Ti4Ru5Al in P4/mmm was studied in vdW-DF-cx, where its DOS near EF (about ±0.2 eV) equals 0.277 states/eV per atom. Within LDA, FeNi4 in I4/m is found to have a formation energy of -0.04 eV per atom. Within PBEsol, KGaBr6 in P1, no. 1 (-2% uniaxial strain parallel to [001]) (remark: doubtful) is found to have a mh* (harmonic average over directions) of 2.535 m0. Within HLE16, La2Zr2O7 in Fd-3m, no. 227 (-1% (001) biaxial strain) (remark: doubtful) is found to have a mh* (harmonic average over directions) of 0.966 m0.